Simulation summary

compound	system	theory	remark	result
reaction TiCp(NH)* → TiCpN* + H* on N/Ti-terminated TiN(100)	-	rev-vdW-DF2	this method puts whole depositions too far uphill	reaction energy (each species adsorbed separately) 1.05 eV
reaction (Cp)* → CHCHCHCHCH* on Rh(111) precovered with 4.0 CO per nm²	slab area 1.01 × 10⁻¹⁴ cm² per cell	r²SCAN+rVV10//rev-vdW-DF2	not checked against measurements; the slab's lower magnetic state isn't used	reaction energy (each species adsorbed separately) 0.45 eV
Ru(CH2CHCHCH)(CO)3* fragmentation step giving Ru(CO)3* + CH2CHCHCH* on an Ru(0001) slab	-	optB88-vdW//rev-vdW-DF2	this method puts whole depositions too far uphill	reaction energy (each species adsorbed separately) -0.06 eV
the reaction Co(CH2CHCH2)* → Co(CH2CHCH)* + H* on Co/Si-terminated CoSi(100) precovered with 15.4 Si per nm²	1.17 nm² cell	optB88-vdW//rev-vdW-DF2	this method puts whole depositions too far uphill; the surface itself rearranges; the layer rearranges into a higher form than its reference, and a lower one may exist	reaction energy (each species adsorbed separately) 0.16 eV
bare W(110)	reaction Mo(MeCp)(CO)2(NO) → O* + C8H7MoNO2* (Mo(MeCp)(CO)2(NO) = dicarbonyl(methylcyclopentadienyl)(nitrosyl)molybdenum) at a full inhibitor layer of (dimethylamino)trimethylsilane (bound by SiMe3(NMe2) → SiC5H14N* + ½ H2; 2.0 per nm²), 1.48 nm² cell	r²SCAN+rVV10	not checked against measurements; the inhibitors move aside, over an unknown barrier	reaction energy (from the separated reactants to the adsorbed products) -4.91 eV
model native oxide of Cu: Cu2O(100), bridging OH coverage 5.6 per nm²	reaction O-H* + HfCl4 → O-HfCl3* + HCl at a full inhibitor layer of butylphosphonic acid (bound by BuPO3H2 + OH* → PC4H10O3* + H2O; 5.6 per nm²), less one molecule per cell,, 1.43 nm² of surface per supercell	HSE06-D3(BJ)//r²SCAN+rVV10	not checked against measurements; the reference layer relaxed to a lower form	reaction energy (from the separated reactants to the separated products) -0.07 eV
the reaction CH3CH2CH2* → CH3CHCH2* + H* on Al-terminated θ-CuAl2(001)	-	rev-vdW-DF2	not checked against measurements	reaction energy (each species adsorbed separately) 0.22 eV
the reaction SiCl3CH3* → CH3* + SiCl3* on Si-terminated tetragonal WSi2(112)	-	RPBE//rev-vdW-DF2	not checked against measurements	reaction energy (each species adsorbed separately) -1.08 eV